Formula & System & Method & Remark & Stable charge with the Fermi level at the VBM of amorphous HfO2 [e] & Stable charge with the Fermi level at the CBM of amorphous HfO2 [e] \\
\hline
near-interfacial V_O defect with one H atom added, a-HfO$_{2}$ on a-Al$_{2}$O$_{3}$ & within non-crystalline Al$_{2}$O$_{3}$, 0.9 Å from interface no. 1 & HISS & one site in one model; shallow levels aren't counted; the passivant doesn't stay bonded at the defect; a nearby site is lower; a lower state of another sort isn't counted; includes a wider rearrangement of the stack; its depth differs with its charge & 3 & -1 \\